First-principles data

At the DFT-PBEsol level, La₃Ti₂RuO₉ (P4/mmm) shows a volume of 12 Å³ per atom. According to PET-OMat-S (machine-learned potential), VFe2Al (I4/mmm) (on the lattice of MnFe2Al) has a shear modulus (Hill average) of 138.2 GPa, a Young's modulus (Hill average) of 343.8 GPa, an elastic constant C11 of 406.9 GPa, an elastic constant C12 of 134.4 GPa, an elastic constant C13 of 129.9 GPa and an elastic constant C33 of 412.6 GPa.